Q: What does PBEsol give for a N atom occupying an O lattice site (next to 1 Hf and 2 Ru) in HfRu2IrO8 in Immm (1/16 substitution)?
A: The lattice constant a is 6.124 Å, the lattice constant b is 6.532 Å, the lattice constant c is 6.606 Å, the mean distance from the doped site to its 3 nearest neighbours is 1.971 Å and the change in volume per atom is 0.582 %.